Computed values

crystal  space group  case  functional  remark  principal ¹⁷O hyperfine value (smallest in size) [MHz]  principal ¹⁷O hyperfine value (middle in size) [MHz]  principal ¹⁷O hyperfine value (largest in size) [MHz]  core-polarization part of the isotropic ¹⁷O hyperfine coupling [MHz]
α-quartz SiO2  P3221  Mg on Si's site next to a vacancy of O, charge +1, spin 1/2, about C1 symmetry, nucleus: O with 2 Si at 1.59 to 1.61 Å, 2.56 Å from the atom with the most spin  HSE06  HSE06, which gave the structure, may spread the hole too far  0.36  0.72  -18.1  4.83
monoclinic HfO<sub>2</sub>  -  Cu replacing Hf, charge -1, spin 1, about C1 symmetry, nucleus: O with 1 Cu at 1.95 Å and 2 Hf at 2.05 to 2.06 Å, 1.95 Å from the atom with the most spin  HSE06  the ground state is unsure  -4.46  -5.44  -79.6  20.8